According to transition-state theory on optB88-vdW//r2SCAN+rVV10, tetrakis(dimethylamido)hafnium adsorbed on SiOCH, modeled as methylated amorphous SiO2 with 2.8 Si-CH3 and 1.4 OH per nm² (surface cell area 1.45 nm², p = 10 Pa) (remark: not checked against measurements; one patch of a glass that a learned potential made; the slab may have a lower form) has a lg θ_eq for molecular adsorption at 250 °C, with no reactions considered of -6.5.